DFT results

| Formula | Symmetry | System | Functional | Remark | Result |
|---|---|---|---|---|---|
| orthorhombic SnPdCaGe | Cmc21 | - | PET-MAD-S 1.6 (machine-learned potential) | - | formation energy from the elements -0.64 eV per atom |
| hexagonal ZnCuBa2 | P63/mmc | - | DFT (r2SCAN) | - | formation energy from the elements -0.12 eV per atom |
| trigonal WNbTa2C2 | P3m1 | - | rMS-RPBEl | - | N(E) within ~0.4 eV of E_F 0.330 states/eV per atom |
| monoclinic MnBa2B2O6 | C2/m | (100)-oriented surface, 12.5-Å-thick slab | r2SCAN+rVV10 | not the ground state | net magnetization 0.45 Bohr magnetons per atom |
| trigonal SnPb2SSe2 | P-3m1 | (11-20)-oriented surface, 4.2-Å-thick slab | DFT (PBEsol) | - | EA 3.32 eV |
| Mg2Y3Au3In | Cm | Hg substituting for Au (next to 2 In, 4 Mg and 3 Y), 1 in 9 | SOGGA | - | N(E) within ~0.4 eV of E_F 0.635 states/eV per atom |
| monoclinic Al3Ga3P4As2 | Cm | Ge(Ga) (site 3 of 3), on 1 of 9 sublattice sites | rVV10 | doubtful: it includes the strain energy of another functional's geometry | substitution energy E_sub 1.40 eV |
| B5N4P | I-4 | (100) surface, 9.0 Å film | mBEEF | - | EA 3.68 eV |
| Sn2SiGe3 | I-4m2 | (100) surface, 6.3 Å film, hydrogen-capped | hybrid DFT (HSE06) | doubtful: this k-mesh is coarse for a metal | EA 3.37 eV |
| triclinic Ca10H10BrCl19 | P1 | - | AM05 | - | calculated max. energy gap near E_F 5.594 eV; calculated HOMO-LUMO energy gap ΔE_HL 5.594 eV |
| Ti5Te4 | I4/m | - | DFT (LDA) | - | N(E) within ~0.4 eV of E_F 0.926 states/eV per atom |
| Cd4HgTe5 | Cm | neutral Te vacancy (site 4 of 5), 30-atom cell, from the pure elements | r2SCAN+D3(BJ) | - | E_form 2.05 eV |
| tetragonal Pd3Te4 | I41/amd | Cu(Pd) (4-fold site), on 1 of 12 sublattice sites | DFT (PBEsol) | - | substitution energy E_sub 0.63 eV |
| hexagonal Cr2W2CN3 | P-6m2 | C(i)^{×}, 32-atom simulation cell, with respect to the elemental phases | AM05 | doubtful: it includes the strain energy of another functional's geometry | E_form 3.33 eV |
| tetragonal Ti2Cd2Tl3CsO8 | P-4 | - | hybrid DFT (HSE06) | - | formation energy from the elements -1.80 eV per atom |
| Y2ScAs2 | P4/mbm | neutral As interstitial, 30-atom cell, from the pure elements | DFT (r2SCAN) | - | E_form -1.47 eV |
| hexagonal In2CoHf6 | P-62m | - | DFT (PBEsol) | - | mean atomic volume 20.1 Å3/atom |
| tetragonal Ni9NbSi2 | P4/mmm | - | MS-B86bl | - | N(E) within ~0.4 eV of E_F 0.529 states/eV per atom |
| monoclinic TaFeSr2O6 | P21/c | (010)-oriented surface, 11.2-Å-thick slab | DFT (r2SCAN) | not the ground state | EA 4.17 eV |
| rhombohedral Y4SeS2 | R-3m | (10-11)-oriented surface, 6.6-Å-thick slab | hybrid DFT (HSE06) | - | N(E) within ~0.2 eV of E_F 0.641 states/eV per atom |
| orthorhombic ordered MgS0.5Se0.5 | Pmmn | (010)-oriented surface, 16.0-Å-thick slab | optB86b-vdW | - | EA 3.13 eV |
| hexagonal Nb2TaCN2 | P-6m2 | W(Nb) (next to 3 C and 3 N), on 1 of 16 sublattice sites | DFT (r2SCAN) | - | N(E) within ~0.4 eV of E_F 0.304 states/eV per atom |
| hexagonal Ga2Gd | P6/mmm | (11-20)-oriented surface, 4.2-Å-thick slab | DFT (PBEsol) | - | N(E) within ~0.2 eV of E_F 1.133 states/eV per atom; spin polarisation near the Fermi level -21.49 %; largest atomic spin magnetic moment 7.107 μ_B |
| monoclinic ordered MoS1.5Te0.5 | P2/m | ultrathin sheet, 1L nanosheet | rVV10 | doubtful | EA 4.80 eV |
| monoclinic Co8MoNb3 | Cm | V(Co)^{×} (site 2 of 6), 36 atoms/cell | DFT (PBEsol) | - | mean outward displacement of first-shell atoms from the defect site -0.027 Å; maximum host-atom displacement Δr_max 0.178 Å |
| Cu2Ba2O3 | - | (100) surface slab, slab thickness of about 13 Å, indexed in the ordered cell, Ba atoms nearest the surface replaced with Sr | DFT (PBEsol) | - | average nearest-neighbour interatomic distance 1.959 Å; height difference Δz between the highest and lowest atoms 10.26 Å; substituent–host NN distance in the slab 2.366 Å |
| monoclinic La6PAs5 | C2/m | - | SevenNet-l3i5 (machine-learned potential) | - | mean atomic volume 29.3 Å3/atom |
| cubic InPd3 | Pm-3m | Ge(In), on 1 of 8 sublattice sites | HSE12 | - | N(E) within ~0.4 eV of E_F 0.419 states/eV per atom |
| tetragonal ThCs2BrI5 | I4mm | Rb(Cs), on 1 of 8 sublattice sites | DFT (r2SCAN) | - | a-axis length 8.598 Å; lattice constant c 11.81 Å; mean dopant-site bond length (CN = 12) 4.241 Å; relative change in mean atomic volume -0.383 % |
| rhombohedral AgScSe2 | R3m | - | DFT (r2SCAN) | - | calculated max. energy gap near E_F 1.175 eV; calculated HOMO-LUMO energy gap ΔE_HL 1.175 eV |
| orthorhombic SnGePt2O8 | Immm | - | SevenNet-0 (machine-learned potential) | doubtful: the cell and its end members may not have kept one structure | ΔH_mix relative to SnPtO4 (Cmmm) and GePtO4 (Cmmm) 7.890 meV atom⁻¹ |
| AgPd6Fe2 | - | (001) surface slab, thickness t ≈ 8 Å (ordered-cell indices) | rev-vdW-DF2 | - | N(E) within ~0.2 eV of E_F 0.778 states/eV per atom; spin polarisation near the Fermi level -61.30 %; largest atomic spin magnetic moment 3.317 μ_B |